compound  case  method  remark  desorption energy of the gaseous product [eV]
(0001) surface of β-Si3N4 terminated by OH (6.0 nm⁻²) and NH (6.0 nm⁻²)  etch step (*N)2(*NH)SiF + HF(g) + NH3(g) → (*N)(*NH)SiF2 + *NH + NH3(g) (HF breaking the Si-N back bond (to *N), with NH3 as the proton's relay), in-plane cell area of 1.50 nm²  HSE06-D3(BJ)//r2SCAN+rVV10 with a ωB97M-V cluster correction  not checked against measurements; a better way to the gas may need less; the surface is metastable, as it has a lower form  0.39
(2×1) phase of Cl-covered Si(001)  reaction SiH4(g) + Cl* → H* + SiH3Cl(g) (exchange with a surface group; the two bonds swap partners) at a surface Si atom, surface supercell of 2.36 nm²  ωB97M-V//r2SCAN+rVV10 with a CCSD(T) cluster correction  not checked against measurements; includes a rearrangement after desorption  0.05
α-cristobalite SiO2(101) surface with 4.9 single silanols/nm²  etch step (*O)3SiF + H2O(g) + H2O(g) → (*O)2SiF(OH) + *OH + H2O(g) (H2O breaking the Si-O back bond, with a second H2O as the proton's relay), in-plane cell area of 1.63 nm²  r2SCAN+rVV10  not checked against measurements; a better way to the gas may need less  0.47
monoclinic HfO2(-111) slab with a hydroxylated surface, OH densities 2.3 per nm² (terminal) and 2.3 per nm² (bridging)  etch step *Hf + *OH + HCl(g) → *Hf-Cl + H2O(g) (HCl turning OH into H2O), cell area 1.31 nm²  rev-vdW-DF2//r2SCAN+rVV10  not checked against measurements; a better way to the gas may need less; other bonds change too  2.79